DFT results

Pca21-phase HfO₂ with scandium on 6.25% of its cation sites, 1.56% of its O sites vacant to compensate and a further 1.56% vacant without compensation (0 GPa, Hf₃₀Sc₂O₆₂ quasirandom supercell, single configuration, single domain, 1-axis on the long axis, 3-axis on the polarization vector as defined from cubic fluorite) was studied in DFT (LDA) (remark: not checked against measurements), where its elastic stiffness C11 equals 409 GPa, its elastic stiffness C22 equals 396 GPa, its elastic stiffness C33 equals 390 GPa, its elastic stiffness C23 equals 137 GPa, its elastic stiffness C13 equals 134 GPa and its elastic stiffness C12 equals 168 GPa.
Within DFT-HSE06, polar orthorhombic (Pca21) Hf₀.₇₅Zr₀.₂₅O₂ with La on 12.5% of the cation sites and compensating vacancies on 3.12% of the O sites (0 GPa, Hf₂₁Zr₇La₄O₆₂ quasirandom supercell, single configuration, single domain, 1-axis on the long axis, 3-axis on the polarization vector as defined from cubic fluorite) (remark: not checked against measurements; the polar phase is strongly distorted) is found to have an elastic stiffness C11 of 295 GPa, an elastic stiffness C22 of 361 GPa, an elastic stiffness C33 of 374 GPa, an elastic stiffness C23 of 129 GPa, an elastic stiffness C13 of 104 GPa and an elastic stiffness C12 of 117 GPa.
Within r²SCAN+rVV10, wurtzite Al0.75Sc0.25N with B on 4.17% of the cation sites (stress-free, one quasi-random Al34Sc12B2N48 cell, single domain) (remark: not checked against measurements) is found to have an elastic stiffness C11 of 333 GPa, an elastic stiffness C12 of 152 GPa, an elastic stiffness C13 of 132 GPa, an elastic stiffness C33 of 249 GPa and an elastic stiffness C44 of 107 GPa.
Within r²SCAN+rVV10, wurtzite Al0.75Sc0.25N with Lu on 8.33% of the cation sites (stress-free, one quasi-random Al32Sc12Lu4N48 cell, single domain) (remark: not checked against measurements) is found to have an elastic stiffness C11 of 303 GPa, an elastic stiffness C12 of 150 GPa, an elastic stiffness C13 of 131 GPa, an elastic stiffness C33 of 222 GPa and an elastic stiffness C44 of 100 GPa.
Within DFT (LDA), polar orthorhombic ZrO₂ (space group Pca2₁) (coherently strained (101) film, -2% biaxial, single ferroelectric domain, 1-axis long, 3-axis parallel to the fluorite-referenced polarization) (remark: not checked against measurements) is found to have an elastic stiffness C11 of 440 GPa, an elastic stiffness C22 of 378 GPa, an elastic stiffness C33 of 367 GPa, an elastic stiffness C23 of 134 GPa, an elastic stiffness C13 of 145 GPa and an elastic stiffness C12 of 198 GPa.
wurtzite-type GaN with yttrium substituted on 33.3% of the cation sites ((0001) layer biaxially strained by -1%, one quasi-random Ga₃₂Y₁₆N₄₈ structure, one polar domain) was studied in DFT-r2SCAN (remark: not checked against measurements), where its elastic stiffness C11 equals 237 GPa, its elastic stiffness C12 equals 128 GPa, its elastic stiffness C13 equals 119 GPa, its elastic stiffness C33 equals 226 GPa and its elastic stiffness C44 equals 56 GPa.
wurtzite-type GaN with gadolinium substituted on 16.7% of the cation sites ((0001) layer biaxially strained by -1%, one quasi-random Ga₄₀Gd₈N₄₈ structure, one polar domain) was studied in DFT-r2SCAN (remark: not checked against measurements), where its elastic stiffness C11 equals 292 GPa, its elastic stiffness C12 equals 138 GPa, its elastic stiffness C13 equals 113 GPa, its elastic stiffness C33 equals 301 GPa and its elastic stiffness C44 equals 71 GPa.
Within r²SCAN+rVV10, In/Nb co-substituted Pca2₁ Hf₀.₅Zr₀.₅O₂ (In on 12.5% of cation sites, Nb on 12.5% of cation sites) (0 GPa, Hf₁₂Zr₁₂In₄Nb₄O₆₄ quasirandom supercell, single configuration, single domain, 1-axis on the long axis, 3-axis on the polarization vector as defined from cubic fluorite) (remark: not checked against measurements) is found to have an elastic stiffness C11 of 325 GPa, an elastic stiffness C22 of 377 GPa, an elastic stiffness C33 of 366 GPa, an elastic stiffness C23 of 124 GPa, an elastic stiffness C13 of 90 GPa and an elastic stiffness C12 of 127 GPa.
wurtzite-type Ga₀.₇₅Sc₀.₂₅N with aluminum substituted on 50% of the cation sites (zero stress, single Al₂₄Sc₁₂Ga₁₂N₄₈ SQS, monodomain state) was studied in r²SCAN+rVV10 (remark: not checked against measurements), where its elastic stiffness C11 equals 322 GPa, its elastic stiffness C12 equals 148 GPa, its elastic stiffness C13 equals 126 GPa, its elastic stiffness C33 equals 258 GPa and its elastic stiffness C44 equals 96 GPa.
Within DFT-PBEsol, polar orthorhombic Hf₀.₅Zr₀.₅O₂ (space group Pca2₁) (Hf₁₆Zr₁₆O₆₄ SQS (one configuration), (011) film, in-plane strain 0% biaxial, single domain, long axis labelled 1, polarization axis labelled 3 with its sense taken from the fluorite parent) (remark: not checked against measurements) is found to have an elastic stiffness C11 of 381 GPa, an elastic stiffness C22 of 388 GPa, an elastic stiffness C33 of 377 GPa, an elastic stiffness C23 of 129 GPa, an elastic stiffness C13 of 116 GPa and an elastic stiffness C12 of 151 GPa.
Within DFT (LDA), Ca/Hf co-substituted wurtzite AlN with cation-site fractions of 25% Ca and 25% Hf (zero stress, single Al₂₄Ca₁₂Hf₁₂N₄₈ SQS, monodomain state) (remark: not checked against measurements) is found to have an elastic stiffness C11 of 230 GPa, an elastic stiffness C12 of 138 GPa, an elastic stiffness C13 of 114 GPa, an elastic stiffness C33 of 132 GPa and an elastic stiffness C44 of 78 GPa.
Mg/Zr co-substituted wurtzite GaN with cation-site fractions of 8.33% Mg and 8.33% Zr (zero stress, single Ga₄₀Mg₄Zr₄N₄₈ SQS, monodomain state) was studied in DFT-PBEsol (remark: not checked against measurements), where its elastic stiffness C11 equals 302 GPa, its elastic stiffness C12 equals 128 GPa, its elastic stiffness C13 equals 102 GPa, its elastic stiffness C33 equals 303 GPa and its elastic stiffness C44 equals 79 GPa.
Mg,O-codoped wurtzite Al₀.₇₅Sc₀.₂₅N with 2.08% of the cation sites occupied by Mg and 2.08% of the anion sites by O (zero stress, single Al₃₅Sc₁₂MgN₄₇O SQS, monodomain state) was studied in DFT-r2SCAN (remark: not checked against measurements), where its elastic stiffness C11 equals 325 GPa, its elastic stiffness C12 equals 144 GPa, its elastic stiffness C13 equals 127 GPa, its elastic stiffness C33 equals 244 GPa and its elastic stiffness C44 equals 104 GPa.
Within DFT-HSE06, polar orthorhombic (Pca21) ZrO₂ with B on 6.25% of the cation sites and compensating vacancies on 1.56% of the O sites (0 GPa, Zr₃₀B₂O₆₃ quasirandom supercell, single configuration, single domain, 1-axis on the long axis, 3-axis on the polarization vector as defined from cubic fluorite) (remark: not checked against measurements) is found to have an elastic stiffness C11 of 323 GPa, an elastic stiffness C22 of 357 GPa, an elastic stiffness C33 of 353 GPa, an elastic stiffness C23 of 125 GPa, an elastic stiffness C13 of 104 GPa and an elastic stiffness C12 of 127 GPa.
Within r²SCAN+rVV10, wurtzite GaN with Ca on 16.7% of the cation sites and Nb on 8.33% of the cation sites (stress-free, one quasi-random Ga36Ca8Nb4N48 cell, single domain) (remark: not checked against measurements) is found to have an elastic stiffness C11 of 261 GPa, an elastic stiffness C12 of 123 GPa, an elastic stiffness C13 of 107 GPa, an elastic stiffness C33 of 250 GPa and an elastic stiffness C44 of 66 GPa.
polar orthorhombic (Pca21) HfO2 with Zn on 9.38% of the cation sites and compensating vacancies on 4.69% of the O sites (stress-free, one quasi-random Hf29Zn3O61 cell, single domain, axis 1 the long one and 3 along the polarization as counted from fluorite) was studied in DFT-PBEsol (remark: not checked against measurements), where its elastic stiffness C11 equals 330 GPa, its elastic stiffness C22 equals 353 GPa, its elastic stiffness C33 equals 354 GPa, its elastic stiffness C23 equals 123 GPa, its elastic stiffness C13 equals 110 GPa and its elastic stiffness C12 equals 135 GPa.